Fe2Ge3O8 (C2/m) was studied in r2SCAN+U, where its modulus of rigidity (G) equals 63 GPa and its modulus of elasticity in tension equals 168 GPa. Ca2LaTaO6 (Pc) was studied in hybrid DFT (HSE06), where its formation energy from the elements equals -3.26 eV per atom.